With HSE06 hybrid DFT, we obtain for the (100) surface of Ti2CoIn (space group C2/m) (6.2 Å film) a near-Fermi-level density of states (DOS, window half-width ≈ 0.2 eV) of 0.419 states/eV per atom. Calculations on CaCo2Sn2 (space group I4/mmm) with OFR2 yield a calculated energy gap of 0.00 eV. With HSEsol, we obtain for BaGe3Ir (space group I4mm) a near-Fermi-level density of states (DOS, window half-width ≈ 0.4 eV) of 0.322 states/eV per atom. With r2SCAN+rVV10, we obtain for a neutral Pb-on-S antisite (next to 6 Pb) in PbS2Sn (space group R-3m) (32-atom cell) (remark: doubtful: the moment doesn't fit the electron count, so bands are partly filled on this k-mesh) a calculated energy of the lowest unoccupied state relative to the highest occupied state of 0.000 eV. With DFT-LDA, we obtain for ZnGa2Se2S2 (space group Pm) (remark: doubtful: it includes the strain energy of another functional's geometry) a mixing energy relative to ZnGa2Se4 and ZnGa2S4 in the R3m structure of 8.224 meV/atom. With r2SCAN meta-GGA, we obtain for Ga2In2V (space group Fmmm) a density ρ of 6.328 g/cc, an avg. NN distance rNN of 2.600 Å, a cell parameter a of 6.102 Å, a b of 8.044 Å, a cell length c of 8.982 Å and an average distance d_avg from Ga to the 2 nearest atoms of 2.524 Å. With r2SCAN+D3(BJ)-ATM+SOC, we obtain for a (110)-oriented AsCaCu surface (space group I4_1md) (5.8 Å film) (remark: doubtful: it includes the strain energy of another functional's geometry) a γ_surf of 0.99 J m-2. With HSE06 hybrid DFT, we obtain for the (11-20) surface of Ti2SnN (space group R3m) (6.1 Å film) a WF of 3.72 eV. Calculations on a thin (001)-oriented layer of Al2CoNi2 (about 7 Å thick (on the ordered crystal's own axes), with Cu for the outermost Ni) with BLYP yield a near-Fermi-level density of states (DOS, window half-width ≈ 0.2 eV) of 0.425 states/eV per atom, a near-EF spin polarization of 22.91 % and a maximum spin magnetic moment on a single atom of 0.214 μ_B. Calculations on the (100) surface of Pt2AgZn2 (space group P4/mbm) (11.0 Å film) with DFT-LDA (remark: doubtful: it includes the strain energy of another functional's geometry) yield a γ_surf of 1.85 J m-2. Calculations on the (001) surface of Mn2Fe (space group C2/c) (5.9 Å film) with r2SCAN+rVV10 (remark: doubtful: it includes the strain energy of another functional's geometry) yield a γ_surf of 3.51 J m-2. With r2SCAN meta-GGA, we obtain for a neutral Li vacancy in RbLiCdS2 (space group C2/m) (30-atom cell) an average outward movement of the atoms coordinating the defect site of 0.133 Å and a displacement d_max of the most displaced host atom of 0.303 Å. With r2SCAN meta-GGA, we obtain for Sc2SnZr (space group P4/mmm) a mean atomic volume of 22.5 Å³/atom. With TPSS, we obtain for Sc2SnO2 (space group I4/mmm) a calculated energy gap of 0.00 eV. With r2SCAN meta-GGA, we obtain for a (010)-oriented AlGaN5Sc3 surface (space group Imm2) (6.6 Å film) a γ_surf of 1.18 J m-2. Calculations on a substitutional W impurity at the Y site in A-type O3Y2 (1 in 18) with r2SCAN meta-GGA yield a total spin magnetic moment of the cell of 3 μ_B. With DD-r2SCANH, we obtain for CaYPTe (space group R3m) a calculated energy gap of 1.30 eV. With HSE06+D3, we obtain for Sc8Se6TeS5 (space group P2/m) a mean atomic volume of 23.9 Å³/atom. With LDA (VWN), we obtain for a substitutional Sb impurity at the Cd site in rock-salt CdS (25% Sb) (remark: doubtful) a total spin magnetic moment of the cell of 0.000 μ_B and a maximum spin magnetic moment on a single atom of 0.000 μ_B. Calculations on a substitutional Zr impurity at the Nb site in cubic double perovskite AlNbO6Sr2 (1 in 4) with MS1 (remark: doubtful: it includes the strain energy of another functional's geometry) yield an energy of substitution of 0.66 eV. With AM05, we obtain for a (11-20)-oriented Ca5Mg surface (space group P-6m2) (3.8 Å film) a WF of 1.50 eV. Calculations on NbCo2Ni2Ag (space group Imm2) with r2SCAN meta-GGA (remark: doubtful) yield an orbital moment of the most magnetic element of 0.077 μ_B and a mixing energy relative to NbCo4Ag and NbNi4Ag in the F-43m structure of 32.28 meV/atom. Calculations on a neutral Ti-on-Nb antisite (site 2 of 3) in Nb3Ti4 (space group P2_1/m) (28-atom cell) with r2SCAN meta-GGA yield an average outward movement of the atoms coordinating the defect site of -0.012 Å and a displacement d_max of the most displaced host atom of 0.301 Å. Calculations on a substitutional Cd impurity at the Ga site (site 2 of 3) in Ga8Mg2Ni (space group Cmmm) (1 in 24) with r2SCAN+SOC yield a near-Fermi-level density of states (DOS, window half-width ≈ 0.4 eV) of 0.332 states/eV per atom. Calculations on a neutral Ca monovacancy in CaNiSi3 (space group I4mm) (25-atom cell) with r2SCAN meta-GGA yield a near-Fermi-level density of states (DOS, window half-width ≈ 0.4 eV) of 0.303 states/eV per atom. Calculations on AgLi2NaRb4Te4 (space group I-42m) with WC yield a calculated energy gap of 1.68 eV. With HSE12+SOC, we obtain for the (110) surface of Au3Cu2Ge (space group P4/mmm) (6.6 Å film) (remark: doubtful: it includes the strain energy of another functional's geometry) a γ_surf of 0.90 J m-2. With HSE06@PBE, we obtain for the (001) surface of monoclinic ZrO2 (space group P21/c) (5.2 Å film) an E_vac − E_VBM of 8.31 eV. Calculations on a neutral Ir-on-Cu antisite (next to 11 Cu and 1 Ir) in Cu8Ir (space group I4/mmm) (27-atom cell, Ir-rich) with MACE-MPA-0 (machine-learned potential) yield a formation enthalpy of 0.51 eV. Calculations on a substitutional Te impurity at the S site in B2Cu2SSe3 (space group C2) (1 in 4) with r2SCAN+D4 yield an energy of substitution of 1.63 eV. With PBEsol+SOC, we obtain for a substitutional Te impurity at the Br site in Br2IK (space group R-3m) (1 in 14) a total spin magnetic moment of the cell of 0.998 μ_B, a maximum spin magnetic moment on a single atom of 0.319 μ_B and a maximum absolute local orbital moment of 0.264 μ_B. Calculations on La substituting for Sr in Sr2Pd4GeAs3 (space group C222) (1 in 6) with HSE06 hybrid DFT (remark: doubtful: it includes the strain energy of another functional's geometry) yield an energy of substitution of -1.21 eV.